{"formula": "the second transition state in the aqueous cleavage of the Ge-O bond of GeF3-OSiH3 (a cluster model of SiGe's oxide) by HF", "case": "3 further explicit waters, etchant at 1 mol/L, associative path; at this point: Ge-O forms and H transfer", "xc": "ωB97M-V/SMD//B3LYP-D4", "Ge-O WBO (bond to leaving group)": 0.68, "IAO partial charge of the central Ge [e]": 1.91, "leaving-oxygen IAO charge [e]": -0.96, "Ge-O Wiberg bond order (forming bond)": 0.03}
{"formula": "OH-terminated α-cristobalite SiO2(101) bearing 4.9 single Si–OH groups per square nanometer", "case": "surface O atom (bonded to H and Si, and to In of the adsorbate; donating an H bond to O; 0.1 Å below the adsorbate-free surface's top heavy atom) beside intact adsorbed InBr3, coverage 0.61 × 10¹⁴ cm⁻²", "xc": "PBEsol ΔSCF on r²SCAN+rVV10 geometries", "remark": "its lab check passed, but had no case like this", "O 1s core-level binding energy (CLBE, from the surface's pre-adsorption vacuum level, aligned to one measured peak) [eV]": 539.16, "O 1s CLS relative to the substrate component [eV]": 1.22}
{"formula": "zinc-blende BN", "case": "vacancy–O complex (V_{B}–O_{N}), charge 0, spin 1, about C3v symmetry, nucleus: B with 4 N at 1.56 Å, 2.89 Å from the atom with the most spin, mean of 3 alike", "xc": "DD-PBE0 on HSE06 geometries", "¹¹B isotropic HFCC [MHz]": -1.02, "b(¹¹B) (A∥ = a + 2b) [MHz]": 0.38, "¹¹B quadrupolar coupling constant C_Q [MHz]": -0.04, "atomic spin population (Voronoi partitioning) [electrons]": -0.002}
{"formula": "Pt(MeCp)Me3 adsorbed on bare Rh(111)", "case": "coverage 1.01 per nm², intact", "xc": "r²SCAN+rVV10", "remark": "partly dissociated, with a bond stretched by over 18%", "adsorption-induced deformation energy of the surface [eV]": 0.32}
{"formula": "a-InGaZnO (In:Ga:Zn = 2:3:1)", "case": "Zn atom (bonded to 3 O; to 4 O without the defect; 1.77 Å from the defect) at an O vacancy with one H 3.0 Å away (charge -1; as H on metal; the missing O was bonded to 2 Ga and 1 Zn; the metals nearest to the vacant site are Zn at 1.8 Å, In at 2.0 Å, In at 2.5 Å, Ga at 3.3 Å and Ga at 3.5 Å)", "xc": "DFT (r2SCAN)", "remark": "such values missed their lab check; a learned potential made the glass; metals trap two of the electrons, and in HSE06 such forms are almost never as stable as charge +1; includes a lasting rearrangement of the glass", "⁶⁷Zn quadrupolar coupling constant C_Q [MHz]": 24.4, "electric field gradient asymmetry parameter": 0.40}
{"formula": "3C-SiC", "sg": "F-43m", "case": "Br replacing C, N_defect = 1e20 cm^-3, charge state +1, free-carrier scattering omitted", "xc": "PBEsol (partly with r²SCAN force constants) + T-matrix and Boltzmann transport", "remark": "the same calculation in r2SCAN missed its lab check on dopants that give free carriers; from a small supercell, whose images affect the defect strongly", "average phonon-defect scattering rate at 2 THz due to the mass difference only [ns⁻¹]": 0.53, "average phonon-defect scattering rate at 3 THz due to the mass difference only [ns⁻¹]": 3.7, "average phonon-defect scattering rate at 4 THz due to the mass difference only [ns⁻¹]": 21, "average phonon-defect scattering rate at 6 THz due to the mass difference only [ns⁻¹]": 260, "average phonon-defect scattering rate at 8 THz due to the mass difference only [ns⁻¹]": 89, "average phonon-defect scattering rate at 12 THz due to the mass difference only [ns⁻¹]": 71}
{"formula": "a-Si3N4 surface model with 4.3 NH2 sites and 4.3 NH sites per nm²", "case": "etch step (*N)2SiF2 + HF(g) + NH3(g) → (*N)SiF3 + *NH + NH3(g) (HF breaking the Si-N back bond, with NH3 as the proton's relay; once the site has reacted with 1 HF), at the Si atom initially bonded to two F (1.59, 1.60 Å) and two N (1.71, 1.73 Å), 1.71 Å bond cleaved, 1.16 nm² surface cell", "xc": "rev-vdW-DF2//r²SCAN+rVV10", "remark": "not checked against measurements; one patch of a glass that a learned potential made; one site of one small amorphous model; the surface is metastable, as it has a lower form", "coadsorption energy E_coads of both reactant molecules (negative = bound) [eV]": -1.25, "reaction energy from separated reactants to separated products at the most favorable site found [eV]": -1.33}
{"formula": "MgO", "sg": "Fm-3m", "case": "Sc on Mg's site next to a vacancy of Mg, charge 0, spin 1/2, about Cs symmetry, nucleus: O with 5 Mg at 2.00 to 2.06 Å, 3.06 Å from the atom with the most spin, mean of 2 alike", "xc": "hybrid DFT (HSE06)", "remark": "HSE06, which gave the structure, may spread the hole too far", "spin-up minus spin-down p occupation in the atom's PAW sphere [electrons]": 0.028}
{"formula": "a-Ga-Zn-O (cation ratio Ga:Zn = 5:1)", "case": "O atom (bonded to 2 Ga and 2 Zn; to 2 Ga and 1 Zn without the defect; 3.91 Å from the defect) at interstitial H (charge -1; as a hydroxyl; nearest metals Zn at 2.5 Å, Ga at 2.5 Å, Zn at 2.6 Å, Ga at 2.8 Å and Ga at 3.0 Å)", "xc": "LAK on r²SCAN geometries", "remark": "such values missed their lab check; a learned potential made the glass; metals trap two of the electrons", "¹⁷O quadrupolar coupling constant C_Q [MHz]": -3.21}
{"formula": "monoclinic-phase ZrO2(-111) without adsorbates", "case": "one impact of a neutral 25 eV Ar atom, along the surface normal, aiming point 0.1 Å from the uppermost Zr atom, trajectory missing O at the top by 1.71 Å and Zr 0.9 Å below the top by 0.10 Å, 0 K slab, at the instant of maximum force on the projectile", "xc": "r²SCAN molecular dynamics", "remark": "one trajectory, not a mean", "force on the incident particle [eV/Å]": 60.8, "projectile–Zr nearest-neighbor distance [angstrom]": 1.60, "signed depth of the projectile from the uppermost host atom (positive downward) [angstrom]": -0.62, "E_kin,proj [eV]": 2.22}
{"formula": "Ge", "case": "N–C complex (N_{Ge}–C_{Ge}), at the measured lattice, charge 0, C3v symmetry, local vibrational mode: the 2nd highest of 3, 2-fold degenerate", "xc": "DFT (r2SCAN)", "remark": "the cell may be too small", "proportion of the vibrational mode's kinetic energy localised on the nitrogen of the defect": 0.92, "kinetic energy fraction of the mode localized on the larger contributor of the 2 Ge neighbors at 1.95 Å from the defect N": 0.03, "mode KE fraction on one Ge at 1.95 Å from defect N (lower of 2 values)": 0.03, "fractional contribution to the mode kinetic energy from a Ge neighbour 1.96 Å away from the N of the defect": 0.03}
{"formula": "Si", "case": "C–Sb complex (C_{i}–Sb_{Si}), lowest formation energy configuration for each q", "xc": "hybrid DFT (HSE06)", "relaxation volume of the defect with charge +1, electron chemical potential at the VBM [Å³]": 20.4, "Ω_rel for q = +1 with E_F at the conduction-band minimum [Å³]": 17.6, "lowest (most negative or least positive) strain derivative of the formation energy among defect orientations, (001) biaxial tension, charge state +1, Fermi level at the valence band maximum [meV/%]": -243, "max. slope of formation energy vs. (001) biaxial tensile strain across orientational variants of the defect, q = +1, E_F = VBM [meV/%]": 15, "strain derivative of the defect formation energy for uniaxial stress along [110] (tensile strain positive), charge state +1, E_F at the VBM, minimum over defect orientations [meV/%]": -124, "maximum strain derivative of the defect formation energy over orientations, uniaxial tension along [110], charge state +1, Fermi level at the VBM [meV/%]": 48}